{"compound": "Cu4SbAs", "space_group": "P4mm", "method": "GGA-PBEsol", "lattice constant a [Å]": 3.867, "lattice constant c [Å]": 5.946}
{"compound": "In3Ga2AlP6", "space_group": "P3m1", "system": "Hg_Ga defect (site 1 of 2), substitution level 1/6", "method": "revPBE+D3(BJ)", "theoretical widest gap near the Fermi level [eV]": 0.724, "theoretical gap between filled and empty levels [eV]": 0.000}
{"compound": "cubic silicon diphosphide", "system": "(001) facet, t_film = 11.4 Å", "method": "GGA-PBEsol", "mean distance to the nearest neighbour [Å]": 2.219, "distance between the film's outermost nuclei [Å]": 10.08, "shortest distance between two atoms [Å]": 2.158}
{"compound": "Ge3Si3C2", "space_group": "P3m1", "system": "Sn_Ge defect (next to 1 Ge and 3 Si), substitution level 1/12", "method": "PBE+D3", "remark": "doubtful: it includes the strain energy of another functional's geometry", "substitution energy [eV]": 1.31}
{"compound": "SrAg2Si2", "space_group": "I4/mmm", "system": "V_Si⁰ defect, 25-atom cell, chemical potentials of the pure elements", "method": "r²SCAN", "formation energy [eV]": 1.44}
{"compound": "Ti2OSSe", "space_group": "P-6m2", "method": "LDA", "density of states within about 0.4 eV of the Fermi level [states/eV per atom]": 0.650}
{"compound": "Li2TaNbO6", "space_group": "R3", "method": "GGA-PBEsol", "volume [Å³/atom]": 11.1}
{"compound": "monoclinic HfO2", "space_group": "P21/c", "system": "(010) surface, 7.8 Å film", "method": "GGA-PBEsol", "surface energy [J/m2]": 2.72}
{"compound": "BeHg2Zn2Te5", "space_group": "R3m", "method": "PET-MAD-S 1.6+D3(BJ) (machine-learned potential)", "lowest optical phonon at the zone centre (negative if imaginary) [cm⁻¹]": 18.23}
{"compound": "Ca2F3Cl", "space_group": "R3m", "system": "(11-20) surface, 7.8 Å film", "method": "GGA-PBE", "electron affinity [eV]": 1.51}
{"compound": "CrMn2Se3", "space_group": "Immm", "system": "(100) facet, t_film = 7.4 Å", "method": "PET-OMat-S (machine-learned potential)", "surface energy [J/m2]": 0.57}
{"compound": "Ti2HfCN2", "space_group": "P3m1", "system": "N_C⁰ defect, 24-atom supercell", "method": "GGA-PBE", "density of states within about 0.4 eV of the Fermi level [states/eV per atom]": 0.366}
{"compound": "Zr2NbCN2", "space_group": "Cm", "method": "GGA-PBEsol", "formation energy [eV/atom]": -1.04}
{"compound": "Ge5SiN8", "space_group": "R-3m", "system": "B substituting for Ge (4-fold site), 1 in 10", "method": "GGA-PBEsol", "substitution energy [eV]": 1.95}
{"compound": "InBNP", "space_group": "P3m1", "system": "(11-20) surface, 5.1 Å film", "method": "HSE03", "theoretical smallest direct gap [eV]": 1.133}
{"compound": "Mg3ICl5", "space_group": "P31m", "system": "2D form, 1L nanosheet", "method": "PBEsol+D3", "remark": "doubtful", "ionization potential [eV]": 7.49}
{"compound": "Pd2TeSe3", "space_group": "P2_1", "system": "2D form, 1L nanosheet", "method": "optB88-vdW", "theoretical smallest direct gap [eV]": 1.388}
{"compound": "rutile vanadium dioxide", "space_group": "P4_2/mnm", "system": "(100) facet, t_film = 9.1 Å", "method": "GGA-PBEsol", "remark": "doubtful", "surface energy [J/m2]": 0.69}
{"compound": "cubic palladium diselenide", "system": "(001) facet, t_film = 6.2 Å", "method": "r²SCAN", "remark": "doubtful: it includes the strain energy of another functional's geometry", "surface energy [J/m2]": 0.26}
{"compound": "BaPt2S3", "space_group": "P4_12_12", "system": "Y_Ba defect, substitution level 1/4", "method": "GGA-PBEsol", "remark": "doubtful: it includes the strain energy of another functional's geometry", "substitution energy [eV]": 1.95}
{"compound": "GaAl3Sb4", "space_group": "R3m", "system": "(11-20) surface, 8.8 Å film", "method": "GGA-PBE", "theoretical band gap [eV]": 0.75}
{"compound": "WMoN2", "space_group": "Pmm2", "method": "PET-OMAD-S (machine-learned potential)", "lowest optical phonon at the zone centre (negative if imaginary) [cm⁻¹]": 84.61}
{"compound": "Si3CGe2", "space_group": "P3m1", "system": "(11-20) surface, 5.5 Å film", "method": "GGA-PBEsol", "work function [eV]": 4.86}
{"compound": "SnSi2Ge3", "space_group": "P3m1", "system": "(11-20) facet, 8.2 Å slab, dangling bonds saturated with H", "method": "r²SCAN", "electron affinity [eV]": 3.34}
{"compound": "cubic cadmium(II) fluoride", "system": "(110) facet, t_film = 11.2 Å", "method": "PET-MAD-S 1.6 (machine-learned potential)", "surface energy [J/m2]": 0.72}
{"compound": "MgGeBr6", "space_group": "R3", "system": "sheet, 1 layer", "method": "HSE06", "ionization potential [eV]": 7.94}
{"compound": "Si2CGe", "space_group": "Pmn2_1", "system": "(100) facet, t_film = 8.5 Å", "method": "r²SCAN", "remark": "doubtful: it includes the strain energy of another functional's geometry", "surface energy [J/m2]": 1.19}
{"compound": "Mn2Al5", "space_group": "P4/mbm", "system": "(100) surface, 13.2 Å film", "method": "GGA-PBEsol", "magnetic moment [μB/atom]": 0.65}
{"compound": "GeSc2Te4", "space_group": "I-4m2", "system": "(100) surface, 5.8 Å film", "method": "GGA-PBEsol", "mean distance to the nearest neighbour [Å]": 2.756, "distance between the film's outermost nuclei [Å]": 3.648, "shortest distance between two atoms [Å]": 2.721}
{"compound": "MoWO6", "space_group": "P4mm", "method": "HSE06", "remark": "doubtful: it includes the strain energy of another functional's geometry", "energy of mixing from WO3 and MoO3 in the P4/nmm structure [meV/atom]": 4.003}
{"compound": "Ga2Al3Sb5", "space_group": "Cm", "method": "GGA-PBEsol", "remark": "doubtful: it relaxed to a cell whose proportions differ from the given one's by over 8%", "volume [Å³/atom]": 28.9}
{"compound": "ZrWTi2C4", "space_group": "R-3m", "system": "(11-20) surface, 4.7 Å film", "method": "r2SCAN+rVV10", "remark": "doubtful: it includes the strain energy of another functional's geometry", "surface energy [J/m2]": 3.72}